With PBEsol+DMFT, we obtain for Sc2FeRh5B2 (P4/mbm) a largest lasting magnetic moment of any d shell in the paramagnetic regime of 2.855 μ_B and a largest unscreened (instantaneous) d-shell local moment of 2.994 μ_B.